r²SCAN run on fcc Cu with interstitial H at its Σ5 (310)[001] symmetric tilt grain boundary, coverage of 1 H per 0.20 nm² of grain boundary, strained in tension perpendicular to the boundary at 0 K without Poisson contraction, 40-site bicrystal supercell with a smallest lateral dimension of 3.6 Å and boundaries separated by 12 Å (remark: not checked against measurements; usually a few % past an instability) finished: ideal tensile strength (the highest normal stress) = 15.3 GPa